First-principles data

Task: estimate the DFT (PBE) result for tetragonal WCrN [P4/nmm] (+2% [110] uniaxial strain).
Answer: mean atomic volume 10.9 Å³ per atom